First-principles data

- NbRh$_{7}$ in Fm-3m: PBEsol unit-cell parameter a 7.633 Å, ρ 12.15 g cm⁻³, ⟨d$_{NN}$⟩ 2.699 Å